Calculated properties

At the BEEF-vdW level, a (010) slab of monoclinic Hg1 Mg1 Te3 Zn1 [Cm] (slab thickness = 4.5 Å) (remark: doubtful: it includes the strain energy of another functional's geometry) shows a surface formation energy of 0.21 J/m^2. According to r²SCAN, a (010) slab of orthorhombic Au1 Sc1 Y2 [Imm2] (slab thickness = 12.7 Å) has a mean nearest-neighbour (NN) spacing of 2.925 angstrom, a slab thickness d between the centres of the outermost atoms of 10.76 angstrom and a minimum interatomic distance of 2.762 angstrom. According to GGA-PBEsol, the (10-10) surface of InSnBr3 [R-3] (4.5 Å film) has a calculated bandgap energy of 2.79 eV. At the r²SCAN level, a (101) slab of tetragonal Al4 Au1 Sc5 [P4/mmm] (slab thickness = 9.9 Å) shows a work function φ of 3.63 eV. At the DD-RSH-CAM level, a neutral Na-site vacancy (site 2 of 2) in rhombohedral Ag1 F6 Na2 Sc1 [R3] (30-atom simulation cell) (remark: doubtful) shows a calculated largest gap near E_F of 5.289 eV. At the DFT-LDA level, a (101) slab of tetragonal Au4 In1 Sc5 [P4/mmm] (slab thickness = 6.6 Å) (remark: doubtful: it includes the strain energy of another functional's geometry) shows a surface formation energy of 1.70 J/m^2. According to GGA-PBEsol, a Ta-on-Hf substitution in cubic Hf1 Mn1 [Fd3̄m] (1-in-12 replacement) has a ΔE_sub of 0.20 eV. At the r²SCAN level, a (001) slab of orthorhombic I5 Na4 Tl1 [Immm] (slab thickness = 11.5 Å) shows an ionization potential of 5.25 eV. According to MACE-MPA-0 (machine-learned potential), a (110) slab of monoclinic O2 Ru1 [C2/m] (slab thickness = 9.0 Å) has a surface formation energy of 1.44 J/m^2. According to WC, a slab model of the (100) surface of Al1 In8 (≈10 Å thick, In → Cd substitution at the outermost In sites) has a calculated bandgap energy of 0.00 eV. At the DFT-LDA level, a (101) slab of tetragonal Ir1 Zr2 [I4/mcm] (slab thickness = 6.4 Å) (remark: doubtful: it includes the strain energy of another functional's geometry) shows a surface formation energy of 2.08 J/m^2. According to optB86b-vdW, a neutral Ta-site vacancy (9-fold site) in tetragonal Cu2 Ta3 [I4/mmm] (25-atom cell, Cu-rich growth conditions) (remark: doubtful: it includes the strain energy of another functional's geometry) has a defect formation energy of 2.71 eV. According to HSE, an atomically thin sheet of F8 Hf1 Sn2 has a CBM depth below vacuum of 1.37 eV. According to r²SCAN, neutral Al on the Mg site in hexagonal Al1 Cu1 Mg3 Y3 Zn1 [P6̄] (27-atom simulation cell) has an average outward displacement of the defect's nearest neighbors of -0.045 angstrom and a maximum host-atom displacement of 0.144 angstrom. At the HSE12 level, a (001) slab of monoclinic C2 Cs1 N5 [C2/c] (slab thickness = 9.0 Å) shows a calculated bandgap energy of 6.16 eV. According to HSE, the (10-10) surface of La3Bi2Se [P-3m1] (3.9 Å film) has a DOS near E_F (about ±0.2 eV) of 0.460 states/eV per atom.